Compound; Symmetry; Functional; Remark; Heat of formation [eV per atom]
tetragonal Cs2US4; I4/mmm, #139; r2SCAN; -; -1.56
monoclinic Cu3PSSe3; Cm, #8; r2SCAN; -; -0.25
orthorhombic Sr2Sb2O7; Cmcm, #63; PBEsol; -; -2.10
orthorhombic CaAu5Si2; Immm, #71; PET-MAD-S 1.6 (machine-learned potential); -; -0.32
CuAu-I-type MnNi; -; rSCAN; doubtful: it includes the strain energy of another functional's geometry; -0.22
Sc4SbTe3; Pmm2; LDA; doubtful: it includes the strain energy of another functional's geometry; -1.25
orthorhombic Sr2ZrPbO6; Pmma, #51; TM; -; -2.64
CsMnFeO6; P-31c; PBEsol; not the ground state; -1.32
hexagonal Ir7Ge3Si; P-6m2, #187; r2SCAN+D3(BJ)-ATM; -; -0.06
tetragonal Sc2MoO6; I-42m, #121; rMS-RPBEl; -; -2.66
orthorhombic Mn3PtNi2; Pmma, #51; rev-vdW-DF2; doubtful: it includes the strain energy of another functional's geometry; -0.04
WCoCu; I4mm; RPA@r2SCAN; -; 0.32
In2GaAl2N5; I-4m2; PET-OMAD-S (machine-learned potential); -; -0.67
MoV2Ge; Ama2; r2SCAN; -; -0.38
orthorhombic PbAl2SnO6; Amm2, #38; HSE06; -; -2.10
NbSn3Se7Te; P3m1; LDA; doubtful: it includes the strain energy of another functional's geometry; -0.24
TaW2Cu; Fm-3m; r2SCAN; -; 0.48
tetragonal V2MnPd9; P4/mmm, #123; HSE06; -; -0.49
tetragonal La12AlSn3; P4/mmm, #123; PBEsol; -; -0.44
LaCuO3; Pm-3m; WC; -; -2.07
tetragonal CaLaCo4Ge4; P4/mmm, #123; rev-vdW-DF2; doubtful: it includes the strain energy of another functional's geometry; -0.55
orthorhombic CuIrSnSe4; Imma, #74; MACE-MPA-0 (machine-learned potential); -; -0.31
HfTi3O8; C2/m; r2SCAN; -; -3.48
tetragonal InSnTe2; P4/mmm, #123; SevenNet-0 (machine-learned potential); -; -0.32
tetragonal Pd2CuGa; P4/mmm, #123; r2SCAN; -; -0.48
Mn4ZnGaN2; P-6m2; PET-OMat-S (machine-learned potential); -; -0.29
tetragonal Cu7Al; I4/mmm, #139; SevenNet-l3i5 (machine-learned potential); -; -0.09
orthorhombic Na2SnI4; Cmmm, #65; SCAN+rVV10; -; -1.24
tetragonal TiZnBi; I4/mmm, #139; PBEsol; -; -0.20
triclinic ordered KInAs0.75P0.25; P1, #1; MS1; doubtful: it includes the strain energy of another functional's geometry; -0.45
orthorhombic Ba2SrHf3O9; Cmmm, #65; vdW-DF-C09; -; -3.71
monoclinic PbSn5Se6; C2/m, #12; HSE06; doubtful: it includes the strain energy of another functional's geometry; -0.43